Simulation summary

formula & symmetry & case & theory & remark & heat of formation [eV atom⁻¹] \\
\hline
rhombohedral YAuF6 & R-3, rhombohedral & - & r²SCAN & doubtful: it relaxed to a cell whose proportions differ from the given one's by over 8% & -2.56 \\
MgCdCu2 & Fm-3m & - & TPSS & - & -0.03 \\
hexagonal HfNbN$_2$ & P$\bar{6}$m2 & superlattice, 3/3 stacking & r2SCAN+SOC & doubtful: it includes the strain energy of another functional's geometry & -1.62 \\
double perovskite Ba$_2$ErBiO$_6$ & - & - & r²SCAN & - & -2.65 \\
trigonal Pt$_2$CuAl$_3$ & P$\bar{3}$m1 & - & HSE06 & - & -0.90 \\
orthorhombic FeMn$_2$Pt$_2$Ni$_4$ & Immm & - & BLYP & not the ground state; doubtful: it includes the strain energy of another functional's geometry & -0.07 \\
Mg3HfZr2Ni6 & Immm & - & rev-vdW-DF2 & doubtful: it includes the strain energy of another functional's geometry & -0.38 \\
orthorhombic BaAuZn$_2$Ga & Imm2 & - & r²SCAN & - & -0.42 \\
rhombohedral Ga$_7$P$_3$Bi$_2$Sb$_2$ & R3m & - & GGA-PBEsol & - & -0.09 \\
IrCoNi2Si2 & P4mm & - & r²SCAN & - & -0.42 \\
CdZn2HgSTe3 & Amm2 & - & HSE06 & - & -0.53 \\
monoclinic Ga$_6$AsP$_2$Sb$_3$ & C2/m & - & HSE06 & - & 0.00 \\
tetragonal TaMoGa & I4mm & - & vdW-DF3-opt2 & - & -0.16 \\
hexagonal TiTa$_3$N$_4$ & P$\bar{6}$m2 & - & r²SCAN & - & -1.24 \\
cubic SrAl$_2$Y & Fm$\bar{3}$m & - & GGA-PBEsol & - & -0.19 \\
tetragonal YPd$_6$Al & P4/mmm & - & r2SCAN-L & doubtful: it includes the strain energy of another functional's geometry & -0.70 \\
orthorhombic Nb$_3$TiC$_2$N$_2$ & Pmm2 & - & PET-OMat-S (machine-learned potential) & - & -0.90 \\
hexagonal AgTi$_4$SnC$_2$ & P$\bar{6}$m2 & - & HSE06 & doubtful: it includes the strain energy of another functional's geometry & -0.69 \\
hexagonal LaZrSi$_3$ & P6$_3$/mmc & - & PET-OMAD-S (machine-learned potential) & - & -0.68 \\
trigonal LiYAl$_4$ & P$\bar{3}$m1 & - & HSE06 & doubtful: it includes the strain energy of another functional's geometry & -0.32 \\
monoclinic MgSiN$_2$ & Cm & - & r²SCAN & - & -1.22 \\
tetragonal LaPt$_2$Cd$_2$ & I4/mmm & - & HSE06 & doubtful: it includes the strain energy of another functional's geometry & -0.81 \\
monoclinic CuHg$_2$InTe$_4$ & Cm & - & r²SCAN & - & -0.26 \\
FrCdI2Cl & P4/mmm & - & optPBE-vdW & - & -1.37 \\
cubic CaRhCu$_4$ & F$\bar{4}$3m & - & WC & - & -0.08 \\
Sc2InAl2N5 & R-3m & - & SCAN & doubtful: it includes the strain energy of another functional's geometry & -1.38 \\
cubic Rh$_6$SnSb & Fm$\bar{3}$m & - & GGA-PBEsol & - & -0.25 \\
Ba2LaTaO6 & C2/m & - & HSE06 & - & -3.19 \\
rhombohedral NaZnSeH & R$\bar{3}$m & - & r2SCAN+D4 & - & -0.71 \\
Al3InSb2Bi2 & Fmm2 & - & GGA-PBEsol & - & 0.00 \\
cubic Mg$_2$HgPb & Fm$\bar{3}$m & - & r²SCAN & - & -0.14 \\
Zr3Pd4As4 & I-42m & - & r²SCAN & - & -0.83 \\